Computed values

tetragonal Hf2SiAs3 (P-4m2, #115) | PBEsol | phonon-limited resistivity at 300 K along the best direction: 22.48 μΩ cm | ratio of the highest to the lowest resistivity by direction: 4.57 | phonon-limited resistivity at 77 K by Ziman's formula: 4.46 μΩ cm | rise of the phonon-limited resistivity with temperature at 300 K: 0.37 % per K | Drude lifetime of the electrons at 300 K: 10.7 fs | plasma energy in PBEsol: 3.87 eV
monoclinic GaSn2TaO8 (P2, #3) | r²SCAN | density-of-states mass of the electrons: 0.34 mₑ | electron mass in the lightest direction: 0.33 mₑ | electron mass in the heaviest direction: 0.37 mₑ | electrons' distance to the next band at their edge: 0.94 eV | density-of-states mass of the holes: 7.52 mₑ | hole mass in the lightest direction: 2.63 mₑ